First-principles data

Calculations on [Hf(NH2O)(OH)(H2O)5]²⁺ in aqueous solution (distorted dodecahedral, singlet, ligand bound by 1 O on N and 1 amine N; ligand, in any protonation state: hydroxylamine) with B3LYP-D4/C-PCM with no outer waters yield a bond length from Hf to the ligand's O on N of 2.054 Å, a length of the bond between Hf and the amine N of the ligand of 2.234 angstrom, a bond length R(Hf–OH) of 2.012 angstrom, a shortest Hf–Ow bond distance of 2.263 angstrom and a max. hafnium–water bond length r(Hf–Ow) of 2.341 angstrom.